Simulation summary

When interstitial titanium (Ti_i) in zincblende GaAs (charge +1, spin 3/2, about Td symmetry, nucleus: As with 4 Ga at 2.39 to 2.46 Å, 5.02 Å from the atom with the most spin, mean of 4 alike) is calculated with HSE06 (remark: the isotropic part lacks core polarization; in a test radical the isotropic part was over 25% off the all-electron value), the ⁷⁵As hyperfine principal component A_1 (ordered by increasing magnitude) is 8.17 MHz, the ⁷⁵As principal hyperfine coupling constant of intermediate magnitude is 10.2 MHz and the arsenic-75 hyperfine tensor eigenvalue with the largest absolute value is 10.2 MHz.